Within r2SCAN+rVV10, a (1 1 0)-oriented Y8FeGa2 surface in C2/m (4.8 Å film) is found to have a surface energy of 1.0 J/m².
Within DFT (r2SCAN), a (1 1 0)-oriented Sc5RuAu4 surface in P4/mmm (9.3 Å film) is found to have a surface energy of 1.3 J/m².
Within hybrid DFT (HSE06), the (110) surface of Rh2ZnGe in Fm-3m (4.2 Å film) (remark: doubtful: it includes the strain energy of another functional's geometry) is found to have a surface energy of 1.5 J/m².
Within hybrid DFT (HSE06), a (1 0 1)-oriented Sr4IrAu surface in P4/mmm (16.9 Å film) (remark: doubtful: it includes the strain energy of another functional's geometry) is found to have a surface energy of 0.4 J/m².
Within DFT (r2SCAN), a (0 1 0)-oriented YInSe3 surface in P21/m (6.2 Å film) is found to have a surface energy of 0.6 J/m².
a (11-20)-oriented NbCoGe surface in P63mc (4.0 Å film) was studied in MACE-MPA-0 (machine-learned potential), where its surface energy equals 1.9 J/m².
The (11-20) surface of Zr2Ga in P63/mmc (9.6 Å film) was studied in DFT (PBEsol), where its surface energy equals 1.8 J/m².
a (11-20)-oriented Pd2In3 surface in P-3m1 (9.1 Å film) was studied in DFT (r2SCAN), where its surface energy equals 0.9 J/m².
Within optB88-vdW, a (1 0 1)-oriented MgV2Rh3 surface in P4/mmm (10.9 Å film) (remark: doubtful: it includes the strain energy of another functional's geometry) is found to have a surface energy of 2.1 J/m².
The (110) surface of Cs2AgRhF6 in Fm-3m (9.3 Å film) was studied in DFT (PBEsol), where its surface energy equals 0.4 J/m².
Within PET-OMat-S (machine-learned potential), a (1 0 0)-oriented SrTaIr2Al surface in I-4m2 (6.3 Å film) is found to have a surface energy of 1.4 J/m².
Within BEEF-vdW, the (001) surface of CoNi2 in I41/amd (20.7 Å film) (remark: doubtful: it includes the strain energy of another functional's geometry) is found to have a surface energy of 2.4 J/m².